PBEsol run on CuK2PCl6 (Fm-3m, #225) (remark: without LO-TO splitting) finished: maximum zone-center phonon frequency (no LO-TO splitting) = 283 cm-1
SevenNet-0 (machine-learned potential) run on Cu2K3Rb3O2 (P-4m2, #115) (remark: without LO-TO splitting) finished: maximum zone-center phonon frequency (no LO-TO splitting) = 254 cm-1